Relaxed structures from a DFT study of interstitial O near the interface of SiO2 on the polar faces of GaN

They can include metastable forms and reference structures, such as a clean host or a free molecule. Learned potentials proposed many of the starting structures, and made any amorphous part.

A periodic cell (Ga79H6N75O74Si33, charge +2), relaxed in r2SCAN:
267
Lattice="11.4786 0 0 -0.4415 11.4701 0 0.483 -0.349 25.1699" pbc="T T T"
N 2.296 8.875 0.447
N 8.466 7.209 0.512
N 4.601 11.116 0.601
N 9.384 4.195 0.699
N 6.252 4.893 0.743
N 3.224 5.751 0.709
N 0.121 6.498 0.714
N 5.412 8.021 0.68
N 1.01 3.486 0.847
N 10.709 9.575 0.832
N 7.727 10.36 0.843
N 1.893 0.477 0.853
N 10.317 1.199 0.902
N 7.199 1.936 0.893
N 4.107 2.734 0.954
Ga 4.075 9.356 1.216
Ga 3.724 0.893 1.338
Ga 8.018 5.442 1.263
Ga 1.881 7.078 1.26
Ga 10.252 7.748 1.25
Ga 7.201 8.556 1.317
Ga 1.021 10.112 1.33
Ga 6.766 0.122 1.374
Ga 8.98 2.443 1.427
Ga 2.763 4.012 1.426
Ga 11.123 4.755 1.354
Ga 4.999 6.215 1.364
Ga 0.564 1.722 1.494
Ga 5.879 3.196 1.513
Ga 9.455 10.903 1.491
N 1.896 7.058 3.247
N 10.247 7.786 3.244
N 4.088 9.326 3.217
N 6.75 0.131 3.339
N 3.677 0.902 3.325
N 11.143 4.736 3.317
N 8.056 5.505 3.256
N 4.984 6.265 3.309
N 7.187 8.545 3.275
N 1.017 10.083 3.288
N 0.58 1.691 3.418
N 8.948 2.449 3.385
N 5.864 3.201 3.431
N 2.764 3.989 3.364
N 9.414 10.857 3.417
Ga 3.214 5.78 3.941
Ga 0.117 6.533 3.897
Ga 8.504 7.269 3.932
Ga 5.412 8.058 3.916
Ga 2.346 8.826 3.926
Ga 10.738 9.549 3.943
Ga 4.543 11.089 3.95
Ga 1.911 0.39 3.959
Ga 10.285 1.181 4.018
Ga 7.188 1.909 4.001
Ga 4.081 2.689 3.994
Ga 0.997 3.486 3.991
Ga 9.373 4.249 3.958
Ga 6.312 5.005 3.974
Ga 7.632 10.323 3.963
N 1.888 0.394 5.915
N 7.165 1.926 5.941
N 4.07 2.705 5.948
N 0.991 3.476 5.926
N 9.364 4.256 5.913
N 6.296 5.012 5.925
N 3.223 5.772 5.893
N 0.12 6.532 5.873
N 8.498 7.285 5.898
N 5.419 8.057 5.89
N 2.344 8.837 5.89
N 10.74 9.566 5.897
N 7.627 10.332 5.92
N 4.538 11.101 5.915
N 10.278 1.175 5.966
Ga 3.644 0.905 6.549
Ga 8.929 2.464 6.534
Ga 11.14 4.744 6.529
Ga 1.897 7.048 6.497
Ga 10.262 7.801 6.531
Ga 9.405 10.831 6.538
Ga 6.746 0.139 6.562
Ga 0.586 1.685 6.561
Ga 5.849 3.228 6.554
Ga 2.744 4.005 6.556
Ga 8.043 5.519 6.59
Ga 4.976 6.283 6.57
Ga 7.179 8.557 6.565
Ga 4.106 9.323 6.562
Ga 1.007 10.094 6.567
N 1.921 7.045 8.428
N 6.755 0.145 8.519
N 3.634 0.91 8.499
N 0.596 1.678 8.517
N 8.909 2.461 8.462
N 5.832 3.237 8.503
N 2.707 4.016 8.502
N 11.131 4.721 8.476
N 4.978 6.278 8.537
N 10.255 7.801 8.486
N 7.189 8.561 8.529
N 4.123 9.321 8.533
N 1.008 10.098 8.544
N 9.427 10.816 8.486
N 8.017 5.513 8.556
Ga 10.26 1.177 9.012
Ga 0.152 6.524 9.001
Ga 7.153 1.953 9.132
Ga 4.043 2.729 9.069
Ga 9.362 4.224 9.13
Ga 2.333 8.8 9.123
Ga 4.535 11.136 9.121
Ga 1.9 0.406 9.222
Ga 0.966 3.461 9.193
Ga 3.206 5.776 9.181
Ga 8.504 7.287 9.195
Ga 5.452 8.034 9.206
Ga 10.738 9.548 9.2
Ga 7.667 10.346 9.16
Ga 6.249 4.989 9.253
N 10.216 1.194 10.886
N 0.217 6.531 10.868
N 3.972 2.769 10.953
N 7.107 1.967 11.079
N 9.344 4.216 11.066
N 3.215 5.773 11.111
N 2.37 8.799 11.062
N 7.73 10.374 11.104
N 4.517 11.162 11.097
N 0.885 3.439 11.219
N 8.501 7.273 11.165
N 5.473 8.063 11.218
N 10.777 9.493 11.236
N 1.915 0.422 11.266
N 6.189 4.969 11.273
Ga 4.116 9.356 11.487
Ga 11.089 4.855 11.617
Ga 6.782 0.167 11.691
Ga 0.412 1.576 11.718
Ga 8.904 2.426 11.664
Ga 5.701 3.125 11.748
Ga 10.333 7.605 11.679
Ga 9.522 10.917 11.676
Ga 3.733 1.053 11.752
Ga 2.705 4.005 11.796
Ga 7.998 5.462 11.773
Ga 1.882 7.023 11.779
Ga 7.259 8.623 11.871
Ga 1.085 10.049 11.868
Ga 4.892 6.303 11.989
O 10.614 6.061 13.057
O 10.961 0.348 13.174
O 4.857 2.023 13.212
H 2.735 3.948 13.323
H 1.681 6.96 13.296
O 8.925 2.003 13.421
O 6.177 11.273 13.419
O 8.165 5.309 13.556
O 1.545 9.775 13.579
O 7.426 8.923 13.657
O 4.695 6.568 13.793
Si 9.81 0.938 14.242
Si 9.584 5.59 14.248
Si 7.074 10.339 14.372
O 8.486 11.122 14.698
Si 4.94 2.398 14.825
O 6.024 3.63 14.857
Si 2.367 9.562 14.928
O 3.619 10.597 14.92
O 10.122 4.258 14.958
O 2.952 8.069 15.126
Si 3.845 6.712 15.168
O 2.808 5.45 15.278
O 9.594 6.845 15.269
O 3.488 2.879 15.351
O 10.553 1.678 15.466
O 0.956 3.479 15.643
O 6.132 10.209 15.689
O 5.427 1.173 15.755
Si 10.868 3.204 15.928
Si 2.461 4.002 15.914
O 7.335 5.847 16.015
Si 4.774 11.042 15.978
Si 6.753 4.313 16.146
O 1.421 9.965 16.17
Si 8.483 6.955 16.428
O 4.733 6.779 16.562
O 8.151 8.535 16.634
O 7.884 3.291 16.674
O 10.294 10.161 16.684
O 5.597 4.431 17.284
Si 0.299 9.944 17.279
Si 8.9 9.737 17.429
O 10.325 3.341 17.465
O 2.533 4.144 17.497
O 4.286 10.705 17.486
O 7.91 10.979 17.675
O 0.144 8.333 17.831
Si 5.243 5.913 17.861
O 9.079 6.479 17.852
Si 8.788 3.191 18.028
O 0.716 10.924 18.485
O 1.315 8.091 18.564
O 6.573 6.418 18.69
O 8.523 1.815 18.817
O 4.042 5.753 18.931
O 9.404 9.301 18.919
Si 7.93 0.33 19.02
Si 2.78 4.736 18.952
Si 8.111 5.955 19.044
Si 4.426 11.156 19.037
O 8.321 4.35 19.066
O 6.35 0.279 19.241
O 3.881 0.94 19.294
O 1.486 5.561 19.49
O 2.995 3.466 19.876
Si 1.2 7.072 19.919
O 4.064 9.883 20.016
Si 1.153 -0.215 20.087
Si 3.139 1.945 20.32
Si 9.405 10.106 20.338
O 8.124 11.08 20.332
O 8.623 6.577 20.437
O 1.659 1.274 20.462
O 2.48 7.728 20.634
O 10.674 11.068 20.581
O 11.257 7.148 20.67
O 1.629 10.191 20.877
Si 2.938 9.253 21.008
Si 9.762 7.339 21.288
O 9.42 8.911 21.41
O 4.016 2.13 21.658
O 5.436 0.026 22.322
O 3.3 9.081 22.592
Si 4.871 1.441 22.81
O 9.677 6.744 22.815
O 5.795 8.938 23.378
O 4.929 4.453 23.507
O 11.08 4.591 23.542
O 2.337 5.036 23.549
O 1.161 7.645 23.489
O 6.055 2.236 23.59
O 9.783 2.228 23.619
O 8.381 4.419 23.626
O 1.141 1.23 23.75
O 6.995 6.547 23.659
O 7.803 -0.249 23.815
O 4.297 6.902 23.777
O 8.359 8.63 23.829
Si 2.273 8.739 23.821
Ga 5.623 10.662 23.787
O 9.932 10.653 23.82
O 3.73 0.956 23.931
Ga 0.779 5.901 23.925
Si 8.548 7.044 23.937
O 1.546 10.208 23.891
Si 9.807 3.768 24.039
Ga 6.625 4.023 23.959
Ga 10.871 0.897 24.086
Si 3.785 5.381 24.078
Si 5.754 7.547 24.074
Si 8.467 10.167 24.238
Si 2.305 0.278 24.263
H 7.657 1.553 25.036
H 1.498 3.078 24.993
H 11.14 9.356 24.986
H 4.674 2.416 25.108

A periodic cell (Ga79H6N75O74Si33, charge +2), relaxed in r2SCAN:
267
Lattice="11.4786 0 0 -0.4415 11.4701 0 0.483 -0.349 25.1699" pbc="T T T"
N 2.284 8.867 0.42
N 8.439 7.22 0.513
N 4.588 11.119 0.606
N 9.368 4.197 0.699
N 3.207 5.746 0.714
N 0.103 6.495 0.709
N 5.39 8.021 0.683
N 1.877 0.467 0.844
N 0.997 3.481 0.847
N 6.237 4.894 0.752
N 10.697 9.574 0.821
N 7.713 10.358 0.838
N 10.303 1.198 0.901
N 7.187 1.936 0.899
N 4.094 2.736 0.968
Ga 1.865 7.078 1.249
Ga 10.237 7.748 1.243
Ga 4.054 9.357 1.209
Ga 3.708 0.893 1.337
Ga 8.002 5.446 1.264
Ga 7.178 8.56 1.322
Ga 1.013 10.1 1.312
Ga 6.753 0.122 1.377
Ga 8.968 2.444 1.426
Ga 2.747 4.011 1.434
Ga 11.109 4.753 1.352
Ga 4.981 6.214 1.368
Ga 0.553 1.715 1.489
Ga 5.867 3.196 1.52
Ga 9.443 10.9 1.485
N 1.884 7.058 3.241
N 10.236 7.786 3.239
N 4.076 9.327 3.215
N 6.741 0.13 3.341
N 3.666 0.901 3.325
N 11.134 4.734 3.316
N 8.046 5.505 3.257
N 4.972 6.265 3.312
N 7.174 8.546 3.278
N 1.008 10.08 3.276
N 0.571 1.688 3.415
N 8.94 2.448 3.385
N 5.855 3.2 3.437
N 2.753 3.989 3.37
N 9.405 10.855 3.413
Ga 3.201 5.781 3.942
Ga 0.107 6.533 3.893
Ga 8.494 7.27 3.93
Ga 5.399 8.059 3.917
Ga 2.335 8.825 3.922
Ga 10.73 9.548 3.937
Ga 4.532 11.088 3.949
Ga 1.901 0.386 3.956
Ga 10.277 1.179 4.016
Ga 7.18 1.907 4.003
Ga 4.071 2.687 3.996
Ga 0.986 3.484 3.991
Ga 9.364 4.249 3.957
Ga 6.302 5.005 3.976
Ga 7.624 10.323 3.964
N 1.883 0.391 5.913
N 7.162 1.924 5.942
N 4.065 2.703 5.95
N 0.986 3.473 5.926
N 9.36 4.254 5.912
N 6.292 5.011 5.926
N 3.216 5.772 5.894
N 0.115 6.531 5.871
N 8.493 7.284 5.896
N 5.413 8.057 5.892
N 2.338 8.837 5.888
N 10.736 9.565 5.894
N 7.623 10.331 5.921
N 4.534 11.099 5.917
N 10.274 1.172 5.965
Ga 8.926 2.462 6.534
Ga 11.135 4.744 6.526
Ga 1.892 7.05 6.496
Ga 10.257 7.801 6.529
Ga 9.401 10.829 6.538
Ga 6.742 0.137 6.564
Ga 3.64 0.902 6.551
Ga 0.582 1.682 6.561
Ga 5.845 3.226 6.554
Ga 2.739 4.004 6.554
Ga 8.04 5.519 6.589
Ga 4.97 6.283 6.569
Ga 7.175 8.556 6.564
Ga 4.1 9.323 6.565
Ga 1.002 10.092 6.567
N 1.921 7.047 8.428
N 6.756 0.142 8.522
N 3.636 0.907 8.502
N 0.597 1.674 8.516
N 8.91 2.458 8.462
N 5.835 3.233 8.502
N 2.708 4.013 8.5
N 11.132 4.72 8.475
N 4.979 6.275 8.537
N 10.255 7.801 8.484
N 7.19 8.56 8.528
N 4.122 9.32 8.539
N 1.008 10.096 8.545
N 9.427 10.814 8.487
N 8.02 5.512 8.553
Ga 10.261 1.175 9.013
Ga 0.151 6.524 8.996
Ga 7.155 1.951 9.134
Ga 4.045 2.727 9.068
Ga 9.363 4.221 9.13
Ga 2.332 8.801 9.129
Ga 4.538 11.136 9.127
Ga 1.901 0.404 9.225
Ga 0.968 3.458 9.191
Ga 6.254 4.984 9.246
Ga 3.205 5.773 9.175
Ga 8.506 7.286 9.194
Ga 5.455 8.032 9.204
Ga 10.74 9.546 9.202
Ga 7.668 10.344 9.163
N 10.223 1.192 10.886
N 0.224 6.528 10.864
N 3.982 2.765 10.952
N 7.116 1.964 11.081
N 9.351 4.213 11.066
N 3.221 5.767 11.105
N 2.372 8.801 11.076
N 7.736 10.371 11.107
N 4.527 11.159 11.108
N 0.893 3.435 11.216
N 8.507 7.272 11.165
N 5.481 8.061 11.214
N 10.784 9.491 11.241
N 1.923 0.42 11.267
N 6.204 4.961 11.26
Ga 4.125 9.351 11.486
Ga 11.098 4.849 11.612
Ga 6.793 0.166 11.7
Ga 0.42 1.574 11.72
Ga 8.912 2.423 11.668
Ga 5.71 3.123 11.747
Ga 10.34 7.602 11.677
Ga 9.529 10.916 11.677
Ga 3.74 1.052 11.753
Ga 2.712 4 11.795
Ga 8.007 5.459 11.771
Ga 1.888 7.017 11.77
Ga 7.266 8.622 11.878
Ga 1.089 10.052 11.885
Ga 4.909 6.291 11.963
O 10.63 6.055 13.051
O 10.985 0.355 13.171
O 4.871 2.041 13.216
H 2.74 3.941 13.322
H 1.693 6.945 13.289
O 6.659 -0.172 13.436
O 8.943 1.996 13.426
O 8.178 5.323 13.556
O 1.524 9.817 13.614
O 7.426 8.928 13.665
O 4.759 6.506 13.768
Si 9.838 0.938 14.246
Si 9.602 5.585 14.244
Si 7.103 10.349 14.386
O 8.531 11.11 14.706
Si 4.959 2.422 14.828
O 6.048 3.649 14.861
O 10.126 4.244 14.945
Si 2.408 9.56 14.916
O 3.638 10.622 14.913
O 3.032 8.077 15.004
Si 3.9 6.71 15.124
O 2.84 5.471 15.276
O 9.641 6.834 15.271
O 3.509 2.902 15.362
O 10.583 1.677 15.47
O 0.971 3.501 15.632
O 6.159 10.238 15.707
O 5.449 1.197 15.753
Si 10.886 3.21 15.927
Si 2.476 4.027 15.913
O 7.38 5.859 16.022
Si 4.793 11.068 15.975
Si 6.773 4.333 16.152
O 1.517 9.836 16.235
Si 8.531 6.965 16.429
O 4.792 6.832 16.507
O 8.225 8.555 16.615
O 7.886 3.303 16.697
O 10.441 10.08 16.733
O 5.603 4.48 17.273
Si 9.007 9.72 17.437
Si 0.446 10.079 17.362
O 10.337 3.357 17.461
O 2.517 4.183 17.495
O 4.284 10.74 17.475
O 8.067 11.007 17.663
Si 5.272 5.979 17.823
O 9.116 6.505 17.864
Si 8.804 3.211 18.042
O 0.691 7.524 18.271
O 1.23 -0.179 18.375
O 0.611 8.898 18.564
O 6.598 6.463 18.665
O 8.545 1.836 18.837
Si 2.86 4.761 18.937
O 4.038 5.871 18.859
O 9.45 9.252 18.932
Si 8.018 0.32 19.011
Si 8.127 5.992 19.047
Si 4.488 11.138 19.036
O 8.345 4.385 19.072
O 6.436 0.206 19.198
O 3.976 0.926 19.37
O 1.551 5.458 19.592
O 3.297 3.506 19.796
Si 1.089 6.964 19.841
Si 1.221 -0.023 20.016
O 4.114 9.839 19.965
Si 3.245 2.007 20.321
Si 9.506 10.109 20.323
O 8.213 11.072 20.325
O 1.706 1.468 20.422
O 8.592 6.637 20.447
O 2.3 7.872 20.351
O 10.754 11.119 20.485
O 11.242 6.987 20.75
O 1.737 10.411 20.799
Si 2.892 9.288 20.892
Si 9.765 7.332 21.315
O 9.564 8.933 21.42
O 4.032 2.188 21.709
O 5.399 0.03 22.334
O 3.224 8.975 22.461
Si 4.872 1.454 22.84
O 9.639 6.742 22.837
O 5.715 8.943 23.392
O 4.911 4.441 23.521
O 11.058 4.584 23.535
O 1.116 7.643 23.485
O 6.066 2.226 23.626
O 9.765 2.224 23.624
O 8.36 4.417 23.631
O 2.315 5.029 23.555
O 1.127 1.214 23.74
O 6.959 6.551 23.662
O 7.786 -0.245 23.811
O 4.265 6.892 23.779
O 8.308 8.64 23.803
Si 2.263 8.717 23.76
O 1.593 10.209 23.846
Ga 5.608 10.673 23.792
O 9.916 10.651 23.82
Ga 0.753 5.896 23.913
Si 8.508 7.054 23.945
O 3.721 0.984 23.956
Si 9.786 3.766 24.039
Ga 6.608 4.018 23.971
Ga 10.857 0.895 24.087
Si 3.764 5.369 24.084
Si 5.717 7.547 24.079
Si 8.448 10.169 24.233
Si 2.304 0.278 24.252
H 7.638 1.557 25.042
H 1.49 3.079 24.992
H 11.125 9.35 24.974
H 4.659 2.422 25.123

A periodic cell (Ga79H6N75O74Si33, charge +2), relaxed in r2SCAN:
267
Lattice="11.4786 0 0 -0.4415 11.4701 0 0.483 -0.349 25.1699" pbc="T T T"
N 2.292 8.866 0.441
N 8.452 7.219 0.51
N 4.588 11.121 0.609
N 9.374 4.195 0.698
N 6.243 4.893 0.739
N 3.217 5.746 0.713
N 0.111 6.493 0.71
N 5.402 8.022 0.685
N 1.003 3.481 0.848
N 10.702 9.574 0.828
N 7.717 10.361 0.839
N 1.883 0.474 0.852
N 10.309 1.197 0.905
N 7.192 1.936 0.893
N 4.103 2.732 0.956
Ga 10.247 7.746 1.248
Ga 4.065 9.355 1.217
Ga 3.712 0.893 1.346
Ga 8.01 5.446 1.259
Ga 1.871 7.074 1.258
Ga 7.191 8.559 1.322
Ga 1.018 10.105 1.323
Ga 6.757 0.122 1.379
Ga 8.973 2.443 1.429
Ga 2.757 4.008 1.429
Ga 11.116 4.753 1.353
Ga 4.991 6.215 1.366
Ga 0.557 1.717 1.498
Ga 5.874 3.197 1.514
Ga 9.447 10.899 1.49
N 1.895 7.053 3.248
N 10.248 7.782 3.244
N 4.087 9.323 3.221
N 6.749 0.126 3.343
N 3.675 0.897 3.33
N 11.145 4.731 3.318
N 8.056 5.503 3.254
N 4.982 6.262 3.311
N 7.186 8.542 3.279
N 1.018 10.077 3.285
N 0.58 1.685 3.421
N 8.949 2.444 3.386
N 5.864 3.197 3.431
N 2.764 3.985 3.366
N 9.415 10.851 3.417
Ga 3.212 5.776 3.944
Ga 0.118 6.529 3.9
Ga 8.506 7.267 3.932
Ga 5.411 8.055 3.919
Ga 2.345 8.82 3.93
Ga 10.74 9.544 3.945
Ga 1.91 0.382 3.964
Ga 10.286 1.174 4.021
Ga 7.189 1.904 4.001
Ga 4.081 2.683 3.996
Ga 0.998 3.48 3.994
Ga 9.374 4.245 3.957
Ga 6.313 5.002 3.973
Ga 7.634 10.319 3.967
Ga 4.541 11.084 3.956
N 1.893 0.382 5.921
N 7.173 1.917 5.94
N 4.074 2.696 5.95
N 0.998 3.465 5.93
N 9.373 4.248 5.911
N 6.304 5.005 5.923
N 3.227 5.767 5.897
N 0.128 6.527 5.88
N 8.507 7.281 5.9
N 5.424 8.052 5.895
N 2.348 8.831 5.896
N 10.749 9.559 5.902
N 7.636 10.325 5.925
N 4.543 11.091 5.923
N 10.287 1.165 5.97
Ga 8.938 2.455 6.532
Ga 5.856 3.219 6.548
Ga 11.149 4.737 6.528
Ga 1.906 7.044 6.509
Ga 10.271 7.796 6.539
Ga 9.415 10.821 6.545
Ga 6.753 0.13 6.563
Ga 3.649 0.895 6.556
Ga 0.595 1.675 6.569
Ga 2.751 3.998 6.556
Ga 8.053 5.513 6.585
Ga 4.983 6.276 6.569
Ga 7.186 8.549 6.567
Ga 4.109 9.313 6.574
Ga 1.014 10.085 6.582
N 1.934 7.046 8.444
N 6.766 0.133 8.52
N 3.642 0.898 8.509
N 0.613 1.664 8.527
N 8.925 2.451 8.46
N 5.844 3.223 8.493
N 2.719 4.009 8.504
N 11.148 4.715 8.475
N 8.037 5.507 8.547
N 4.991 6.267 8.536
N 10.271 7.798 8.497
N 7.2 8.551 8.533
N 4.128 9.308 8.55
N 9.444 10.803 8.495
N 1.021 10.089 8.564
Ga 10.274 1.166 9.015
Ga 0.166 6.516 9.007
Ga 7.168 1.943 9.122
Ga 4.056 2.719 9.065
Ga 9.379 4.218 9.123
Ga 4.546 11.124 9.124
Ga 1.912 0.391 9.249
Ga 0.979 3.451 9.194
Ga 6.273 4.974 9.232
Ga 3.221 5.767 9.18
Ga 8.519 7.278 9.198
Ga 5.464 8.022 9.21
Ga 2.34 8.796 9.163
Ga 10.757 9.54 9.228
Ga 7.682 10.335 9.16
N 10.236 1.182 10.889
N 3.987 2.761 10.95
N 0.233 6.524 10.875
N 7.128 1.956 11.067
N 9.367 4.211 11.056
N 3.233 5.766 11.114
N 2.38 8.803 11.121
N 7.748 10.364 11.103
N 4.531 11.149 11.098
N 0.898 3.429 11.221
N 6.23 4.943 11.231
N 8.521 7.265 11.167
N 5.491 8.044 11.229
N 1.935 0.402 11.311
N 10.805 9.486 11.279
Ga 4.142 9.341 11.505
Ga 8.924 2.423 11.647
Ga 11.105 4.847 11.621
Ga 6.798 0.159 11.67
Ga 0.429 1.566 11.731
Ga 5.727 3.117 11.733
Ga 10.353 7.597 11.694
Ga 9.539 10.908 11.685
Ga 3.755 1.048 11.758
Ga 2.721 3.995 11.791
Ga 8.022 5.45 11.766
Ga 1.9 7.004 11.787
Ga 7.281 8.612 11.871
Ga 4.943 6.254 11.955
Ga 1.107 10.036 11.985
O 10.636 6.054 13.066
O 10.977 0.359 13.182
O 4.894 2.034 13.201
H 2.721 3.941 13.32
H 1.661 6.923 13.301
O 8.962 2.054 13.414
O 6.166 11.282 13.4
O 8.19 5.305 13.548
O 7.44 8.941 13.654
O 1.513 9.77 13.741
O 4.9 6.236 13.776
Si 9.831 0.978 14.235
Si 9.595 5.604 14.257
Si 7.074 10.361 14.351
O 3.354 8.069 14.708
O 8.471 11.175 14.669
Si 4.981 2.42 14.81
O 6.096 3.615 14.861
Si 2.526 9.444 14.944
O 10.133 4.297 15.011
O 3.601 10.658 15.022
Si 4.018 6.627 15.075
O 3.527 2.922 15.308
O 2.839 5.5 15.282
O 9.591 6.882 15.252
O 10.589 1.714 15.449
O 0.99 3.529 15.661
O 6.14 10.226 15.67
O 5.471 1.21 15.753
Si 10.905 3.229 15.945
Si 2.508 4.035 15.906
O 7.411 5.785 16.035
Si 4.814 11.093 16.016
Si 6.81 4.263 16.169
Si 8.51 6.937 16.441
O 1.858 9.318 16.411
O 4.821 6.754 16.514
O 8.058 8.493 16.648
O 10.83 9.433 16.599
O 7.92 3.227 16.714
O 9.932 10.519 16.795
O 5.645 4.407 17.294
O 10.372 3.324 17.489
O 2.646 4.126 17.489
Si 0.751 9.464 17.545
Si 8.634 9.719 17.519
O 4.424 10.816 17.557
Si 5.299 5.903 17.843
O 7.609 10.91 17.824
O 9.138 6.489 17.861
Si 8.84 3.161 18.058
O 0.64 8.131 18.434
O 0.925 10.784 18.457
O 6.629 6.41 18.67
O 8.598 1.778 18.855
Si 2.78 4.837 18.913
O 4.09 5.796 18.905
O 9.297 9.251 18.917
Si 8.164 5.952 19.049
Si 4.864 -0.149 19.095
O 8.377 4.344 19.073
Si 7.871 0.37 19.16
O 3.853 1.107 19.221
O 1.49 5.743 19.255
O 6.308 0.478 19.465
Si 1.065 7.224 19.712
O 2.908 3.619 19.941
Si 1.175 -0.17 20.011
O 4.012 10.042 20.034
O 1.584 1.37 20.292
Si 3.066 2.062 20.271
Si 9.403 10.092 20.318
O 8.635 6.589 20.448
O 2.352 7.947 20.368
O 8.117 11.061 20.41
O 10.668 11.08 20.384
O 11.278 7.07 20.72
Si 2.876 9.355 20.975
O 1.628 10.387 20.995
Si 9.795 7.328 21.302
O 9.508 8.919 21.407
O 3.921 2.124 21.639
O 5.384 0.035 22.334
O 3.257 9.009 22.525
Si 4.812 1.461 22.785
O 9.669 6.75 22.834
O 5.744 8.956 23.4
O 6.016 2.253 23.544
O 4.918 4.466 23.498
O 11.067 4.58 23.537
O 1.134 7.644 23.499
O 9.762 2.223 23.624
O 8.366 4.416 23.622
O 2.323 5.033 23.557
O 1.121 1.214 23.739
O 6.977 6.558 23.658
O 7.78 -0.237 23.814
O 4.28 6.904 23.785
O 8.325 8.644 23.807
Si 2.27 8.721 23.798
Ga 5.598 10.687 23.797
O 9.911 10.657 23.813
O 3.702 0.992 23.938
Ga 0.759 5.897 23.911
Si 8.529 7.059 23.937
O 1.577 10.202 23.888
Si 9.791 3.766 24.038
Ga 6.611 4.027 23.952
Ga 10.855 0.897 24.093
Si 3.77 5.382 24.083
Si 5.736 7.556 24.08
Si 8.445 10.175 24.233
Si 2.294 0.278 24.26
H 7.659 1.549 25.036
H 1.494 3.075 24.994
H 11.134 9.349 24.981
H 4.663 2.407 25.11
